| Compound | System | Theory | Remark | Molecular adsorption energy (negative if bound) [eV] |
|---|---|---|---|---|
| bare TiN(100) | tetrakis(tert-butoxo)hafnium adsorbed, 1.78 nm² cell | rev-vdW-DF2//r2SCAN+rVV10 | not checked against measurements | -2.93 |